Calculated properties

formula, space group, case, functional, remark, mobility of electrons in the cell [cm²/(V s)], mobility of holes in the cell [cm²/(V s)]
chalcopyrite LiInTe₂, #122, "light: 520, lifetime: 1, gap: HSE06, bands: semilocal", AMSET (on r2SCAN's bands), -, 118.1, 30.9
ordered Mg₀.₅Cd₀.₅GeP₂, #17, -, AMSET (on r2SCAN's bands), -, 256.7, 310.0
famatinite-type In₀.₂₅Ga₀.₇₅N, -, "light: 520, lifetime: 1, gap: HSE06, bands: semilocal", AMSET (on r2SCAN's bands), -, 2361.5, 106.8
Zn₂SnSe₄, #121, "light: 520, lifetime: 1, gap: HSE06, bands: semilocal", AMSET (on r2SCAN's bands), -, 244.8, 26.8
ordered BaTe₀.₅Se₀.₅, #166, "light: 405, lifetime: 1, gap: HSE06, bands: semilocal", AMSET (on r2SCAN's bands), -, 24.0, 12.8
CuGa₂PS₂, #119, "light: 638, lifetime: 1, gap: HSE06, bands: semilocal", AMSET (on r2SCAN's bands), -, 658.2, 74.2
Cu10In4Ga5AlS20, I-4, "light: 638, lifetime: 1, gap: HSE06, bands: semilocal", AMSET (on r2SCAN's bands), -, 606.6, 32.9
ordered Mg₀.₂₅Zn₀.₇₅Se, #31, -, AMSET (on r2SCAN's bands), -, 316.1, 20.5
TeS2, P21212, "light: 520, lifetime: 1, gap: HSE06, bands: semilocal, shift: 0.22", AMSET (on r2SCAN's bands), with an input set by hand, 29.0, 57.3
Sr₃AsN, #62, "light: sun, lifetime: 1, gap: HSE06, bands: semilocal", AMSET (on r2SCAN's bands), -, 29.8, 9.3
MgIn₂Te₄, #82, "light: 520, lifetime: 1, gap: G0W0, bands: semilocal", AMSET (on r2SCAN's bands), -, 241.7, 38.0
K₂CuP, #63, "light: 638, lifetime: 1, gap: HSE06, bands: semilocal, shift: -0.2", AMSET (on r2SCAN's bands), with an input set by hand, 31.0, 1.5